According to PBEsol ΔSCF on r2SCAN geometries, a W atom (bonded to 3 O at 2.07 to 2.29 Å and 6 W at 2.71 to 3.31 Å; bonded to the added O; in the electrode's outer plane) at interstitial O (1.3 Å outside the electrode's outer plane) in a stack of metal-insulator-metal stack (amorphous HfO$_2$, W(110) electrodes, O excess of 6.2 atoms/nm²) (remark: atoms' shifts narrowly missed their lab check; one small model of the interface; the stack has a lower, rebuilt form; includes a wider rearrangement of the stack) has a W 4f core-level shift relative to the same atom in the defect-free structure of 0.46 eV, an initial-state term of ΔE$_B$(W 4f) relative to the same atom in the defect-free model of 0.46 eV and a ΔE$_B$^final(W 4f), screening term only, vs. the same atom without the defect of 0.00 eV.